Calculated properties

With rev-vdW-DF2, we obtain for the reaction SiI2CH3* → SiICH3* + I* on Mo/Si-terminated tetragonal MoSi2(110) (remark: this method missed its lab check; further bonds break past the saddle; the top lies below the separated reactants or products) an activation energy from the adsorbed reactant of 0.12 eV.
Calculations on the reaction Ru(Me-amd)2(CO)2* → Ru(Me-amd)2(CO)* + CO* on Al-terminated RuAl(100) precovered with 13.6 H per nm² (1.61 nm² cell, Me-amd: N,N'-dimethylacetamidinate) with rev-vdW-DF2 (remark: this method missed its lab check on clean surfaces' barriers; the barrier may be far too high, as the path may not begin at the reactant's lowest pose; the saddle is mainly another motion than the bond's breaking) yield an activation energy from the adsorbed reactant of 1.47 eV, an E$_{TS}$ relative to the gas-phase reactant of -2.07 eV and an E$_{TS}$(covered) − E$_{TS}$(clean), both relative to the gas phase of -0.81 eV.
Calculations on the reaction SiH3Cl* → SiH2Cl* + H* on Si-terminated NiSi2(111) precovered with 7.8 CO per nm² (1.15 nm² cell) with RPBE//rev-vdW-DF2 (remark: the surface itself rearranges; the layer rearranges into a lower form than its reference; an adsorbed state may be short-lived; the layer has a lower arrangement that the search missed; counts from the reactant's rearranged layer; the layer is metastable; the reactant is unbound in this method, so this means little) yield an activation energy from the adsorbed reactant of 1.37 eV.
With optB88-vdW//rev-vdW-DF2, we obtain for the dissociation of Mo(NH$_{2}$)(HI)I$_{2}$* into Mo(NH$_{2}$)I$_{2}$* and HI* on Mo/N-terminated β-Mo$_{2}$N(001) (remark: the same calculation in rev-vdW-DF2 missed its lab check; close to its periodic image, so may depend on the cell's size) an activation energy from the adsorbed reactant of 0.28 eV.
With optB88-vdW//rev-vdW-DF2, we obtain for F loss from SiCl$_{2}$F$_{2}$* to give SiCl$_{2}$F* and F* on the Si-terminated (210) facet of HfSi (axis convention b < c < a) (remark: the same calculation in rev-vdW-DF2 missed its lab check; DFT didn't follow the whole path) an activation energy from the adsorbed reactant of 0.35 eV and an E$_{TS}$ relative to the gas-phase reactant of -0.28 eV.
With r²SCAN+rVV10//rev-vdW-DF2, we obtain for (CH3)2NNH2(a) → N(CH3)2(a) + NH2(a) on chlorine-precovered rhodium (111) at 6.0 Cl nm⁻² (simulation cell of 1.01 nm² in the surface plane) (remark: the same calculation in rev-vdW-DF2 missed its lab check on clean surfaces' barriers; the layer rearranges into a higher form than its reference, and a lower one may exist; the slab's lower magnetic state isn't used) an activation energy from the adsorbed reactant of 0.92 eV and an E$_{TS}$(covered) − E$_{TS}$(clean), both relative to the gas phase of 0.63 eV.
Calculations on the reaction Al(dmap)* → Al* + dmap* on Al/Cu-terminated θ-CuAl2(101) (dmap: 1-dimethylamino-2-propoxide) with rev-vdW-DF2 (remark: this method missed its lab check; the saddle has no imaginary mode on a rigid slab) yield an activation energy from the adsorbed reactant of 1.07 eV.
With rev-vdW-DF2, we obtain for the CH$_{3}$CCH$_{2}$* → CH$_{2}$CCH$_{2}$* + H* step on the (001) face of Al/Cu-terminated η2-CuAl, indexed with b < c < a (remark: this method missed its lab check) an activation energy from the adsorbed reactant of 0.73 eV.